Simulation summary

Compound  Space group  System  Method  Remark  Result
Sr$_2$Ni$_4$SnAs$_3$  P$\bar{4}$m2  -  r²SCAN  -  density of states within about 0.4 eV of the Fermi level 0.609 states/eV per atom
Ta$_4$N$_5$  I4/m  -  HSE03  -  density of states within about 0.4 eV of the Fermi level 0.150 states/eV per atom
Ta4Al3  P6/mmm  W substituting for Ta (8-fold site), 1 in 16  r2SCAN+D3(BJ)+SOC  -  density of states within about 0.4 eV of the Fermi level 0.697 states/eV per atom
Pd2Se3  Pbcn  -  r²SCAN  -  density of states within about 0.4 eV of the Fermi level 0.504 states/eV per atom
Mg2LaZn4  I4/mmm  -  GGA-PBEsol  -  density of states within about 0.4 eV of the Fermi level 0.472 states/eV per atom
MgSc2Pd4Sn  R-3m  neutral Sc-on-Pd antisite (next to 3 Mg, 6 Pd, 4 Sc and 1 Sn), 32-atom cell  GGA-PBEsol  -  density of states within about 0.4 eV of the Fermi level 0.538 states/eV per atom
Ti$_3$Nb$_2$Ge$_3$  P6$_3$/mcm  point defect $\mathrm{Nb_{Ge}}^{0}$, supercell size: 32 atoms  r²SCAN  -  density of states within about 0.4 eV of the Fermi level 0.700 states/eV per atom
Ca$_4$ZnAl  P4/mmm  point defect $\mathrm{V_{Zn}}^{0}$, supercell size: 24 atoms  mBEEF  -  density of states within about 0.4 eV of the Fermi level 0.743 states/eV per atom
LaAuIn$_5$  P4/mmm  point defect $\mathrm{La_{Au}}^{0}$, supercell size: 28 atoms  r2SCAN+SOC  -  density of states within about 0.4 eV of the Fermi level 0.492 states/eV per atom
Nb3VW3  Cm  -  GGA-PBEsol  -  density of states within about 0.4 eV of the Fermi level 0.852 states/eV per atom; energy of mixing from V4W3 and Nb4W3 in the R-3m structure 22.49 meV/atom
Ag$_3$CuCo$_2$Sn$_2$  R$\bar{3}$m  point defect $\mathrm{V_{Co}}^{0}$, supercell size: 32 atoms  GGA-PBEsol  -  density of states within about 0.4 eV of the Fermi level 0.615 states/eV per atom; spin polarisation near the Fermi level -10.71 %; largest spin moment on one atom 0.300 μB
In$_2$Ga$_2$N$_3$As  P3m1  point defect $\mathrm{Sn_{As}}$, sublattice concentration 1/4  HSEsol  doubtful  density of states within about 0.4 eV of the Fermi level 0.099 states/eV per atom
MoCS  Cmc21  P substituting for S, 1 in 12  OFR2  -  density of states within about 0.4 eV of the Fermi level 0.255 states/eV per atom
CsCl-type RuSi  Pm-3m  Cd substituting for Si, 1 in 16  GGA-PBEsol  -  density of states within about 0.4 eV of the Fermi level 0.186 states/eV per atom
Mg$_5$Ag$_6$Al  C2/m  -  MVS  -  density of states within about 0.4 eV of the Fermi level 0.254 states/eV per atom
Ca2CuO3  Immm  Mg substituting for Ca, 1 in 10  HISS  -  density of states within about 0.4 eV of the Fermi level 0.095 states/eV per atom
La$_4$BiAs$_2$Te  P2/m  -  r²SCAN  -  density of states within about 0.4 eV of the Fermi level 0.327 states/eV per atom
L10 AuCu  -  point defect $\mathrm{Zn_{Cu}}$, sublattice concentration 1/16  HSE  -  density of states within about 0.4 eV of the Fermi level 0.242 states/eV per atom
Hf$_4$C$_2$SbAs  P$\bar{6}$m2  -  r²SCAN  -  density of states within about 0.4 eV of the Fermi level 0.412 states/eV per atom
RuRh$_2$  I4/mmm  point defect $\mathrm{V_{Rh}}^{0}$, supercell size: 27 atoms  GGA-PBEsol  -  density of states within about 0.4 eV of the Fermi level 1.128 states/eV per atom
V$_2$GaC MAX phase  -  point defect $\mathrm{Nb_{Ga}}$, sublattice concentration 1/8  HSE  -  density of states within about 0.4 eV of the Fermi level 0.380 states/eV per atom
Ca$_5$Ir$_3$S$_6$O$_6$  P$\bar{6}$2m  -  HSE  doubtful: the cells may be in different spin or electronic states, so their differences needn't come from the stated change  density of states within about 0.4 eV of the Fermi level 0.177 states/eV per atom
ScRh$_2$Pt  P4/mmm  point defect $\mathrm{Ag_{Rh}}$, doped with 12.5% silver  r²SCAN  -  density of states within about 0.4 eV of the Fermi level 0.843 states/eV per atom
Sn2Cd3SeTe4  I4/mmm  -  vdW-DF  -  density of states within about 0.4 eV of the Fermi level 0.208 states/eV per atom